Simulation summary

- MgAg2SiTe4 (space group I-42m, no. 121), -3% biaxial (100) strain at constant perpendicular cell length: hybrid DFT (HSE06) (remark: without LO-TO splitting) ω$_{max}$(Γ) 379 cm^-1
- rhombohedral Mg$_2$SSe (space group R-3m), under 5 GPa: RS-DDH theoretical lowest direct bandgap 4.103 eV